DFT results

According to SevenNet-l3i5 (machine-learned potential), ErSH (P-6m2) has an isotropic shear modulus μ (Hill approximation) of 56.26 GPa, a Young's modulus (Voigt–Reuss–Hill average) of 139.9 GPa, a second-order elastic constant C11 of 186.5 GPa, a second-order elastic constant C12 of 84.26 GPa, a second-order elastic constant C13 of 27.72 GPa and a second-order elastic constant C33 of 175.4 GPa.
According to PET-OMat-S (machine-learned potential), Pt3Cu3Al2 (Pmmm) has an isotropic shear modulus μ (Hill approximation) of 68.72 GPa, a Young's modulus (Voigt–Reuss–Hill average) of 182.6 GPa, a νH of 0.329, a longitudinal acoustic velocity (polycrystalline average) of 4.636 km/s, a transverse sound velocity vt of the polycrystalline aggregate of 2.343 km/s and a ΘD (elastic) of 326.3 K.
At the PET-OMat-S (machine-learned potential) level, LaKSeTe (R3m, rhombohedral) (in the LaTlSeTe lattice) shows an isotropic shear modulus μ (Hill approximation) of 17.07 GPa, a Young's modulus (Voigt–Reuss–Hill average) of 42.93 GPa, a second-order elastic constant C11 of 58.49 GPa, a second-order elastic constant C12 of 18.10 GPa, a second-order elastic constant C13 of 18.51 GPa and a second-order elastic constant C33 of 41.72 GPa.
According to r²SCAN, InAl3AsSb3 (Pmm2, orthorhombic) has an isotropic shear modulus μ (Hill approximation) of 31.33 GPa, a Young's modulus (Voigt–Reuss–Hill average) of 79.32 GPa, a νH of 0.266, a Vickers hardness (empirical model) of 4.731 GPa and a longitudinal acoustic velocity (polycrystalline average) of 4.649 km/s.
According to rVV10, C4Br2F6Te (C2/c, monoclinic) has an isotropic shear modulus μ (Hill approximation) of 5.10 GPa, a Young's modulus (Voigt–Reuss–Hill average) of 13.19 GPa and a νH of 0.294.
At the PET-OMat-S (machine-learned potential) level, Al5HfN6 (C2/m) shows an isotropic shear modulus μ (Hill approximation) of 159.6 GPa, a Young's modulus (Voigt–Reuss–Hill average) of 386.4 GPa, a νH of 0.210, a longitudinal acoustic velocity (polycrystalline average) of 8.515 km/s, a transverse sound velocity vt of the polycrystalline aggregate of 5.158 km/s and a ΘD (elastic) of 811.0 K.
At the SevenNet-0 (machine-learned potential) level, KLiNb2S6 (R3, rhombohedral) shows an isotropic shear modulus μ (Hill approximation) of 8.24 GPa, a Young's modulus (Voigt–Reuss–Hill average) of 21.73 GPa, a second-order elastic constant C11 of 49.42 GPa, a second-order elastic constant C12 of 19.20 GPa, a second-order elastic constant C13 of 8.38 GPa and a second-order elastic constant C33 of 24.34 GPa.
In experiments on CdSe (F-43m), the Young's modulus is 53 GPa (film, on GaSb (211)B substrate, nanoindentation). In experiments on CdSe (P63mc), the shear modulus is 15.3 GPa, the Poisson's ratio is 0.37 and the longitudinal speed of sound is 3.63 km/s. According to r2SCAN+D3(BJ), sphalerite-type cadmium(II) selenide has an isotropic shear modulus μ (Hill approximation) of 14.78 GPa, a Young's modulus (Voigt–Reuss–Hill average) of 40.65 GPa, an energy per atom referenced to the NiAs-type structure of -103.7 meV/atom, a νH of 0.376 and a longitudinal acoustic velocity (polycrystalline average) of 3.643 km/s.